AgTiF5 (Immm), holes
functional: r2SCAN with spin–orbit coupling
Seebeck coefficient at 900 K (doping 1e+18 per cm³): 842 μV/K
Seebeck coefficient at 900 K (doping 1e+19 per cm³): 645 μV/K
Seebeck coefficient at 900 K (doping 1e+20 per cm³): 446 μV/K
Seebeck coefficient at 900 K (doping 1e+21 per cm³): 246 μV/K

monoclinic Nb2O2F3 (C2/c)
functional: r²SCAN
highest phonon frequency: 759 cm-1
mean phonon frequency: 323 cm-1
Debye temperature of the mean phonon frequency: 619 K
zero point energy: 60.0 meV/atom
isochoric specific heat at 298 K: 0.511 J/(g K)

orthorhombic potassium sodium indium arsenide (K2NaInAs2) (Ibam), T/K = 300
functional: r2SCAN+rVV10
lattice thermal conductivity (a): 1.8 W/(m K)
lattice thermal conductivity (b): 1.2 W/(m K)
lattice thermal conductivity (c): 2.1 W/(m K)

Ca2Mg(PO4)2·2H2O (P-1)
functional: r²SCAN
mean phonon frequency (Ca): 201 cm-1
mean phonon frequency (Mg): 322 cm-1
mean phonon frequency (H): 1683 cm-1
mean phonon frequency (P): 640 cm-1
mean phonon frequency (O): 496 cm-1

monoclinic Ag2P2O7 (C2/c), T/K = 300
functional: r²SCAN
median free path (heat carriers): 18 nm
median speed (heat carriers): 2.2 km/s
median lifetime (heat carriers): 8.5 ps

trigonal zinc beryllium selenide (ZnBeSe2) (P3m1), T/K = 300
functional: r²SCAN
lattice thermal conductivity (a): 24 W/(m K)
lattice thermal conductivity (b): 24 W/(m K)
lattice thermal conductivity (c): 18 W/(m K)

β-GaSe (P63/mmc)
functional: HSE06
electronic permittivity: 6.60
refractive index: 2.57
birefringence: 0.347
reflectance below the gap: 0.193
electronic polarisability: 7.64 Å³ per formula unit
lab value: electronic permittivity 5.76 (hexagonal, along c); GaSe (P-6m2): size of the birefringence 0.34; GaSe (phase not stated): refractive index 2.94 (at 589 nm)

MnAu4 (I4/m)
functional: PBEsol
electron phonon coupling lambda (carriers by spin, minority): 0.19
transport electron phonon coupling (carriers by spin, minority): 0.20